Calculated properties

r²SCAN+SOC predicts that LaZn2HgSi (Fmm2) has a volume of 20.2 Å³ per atom.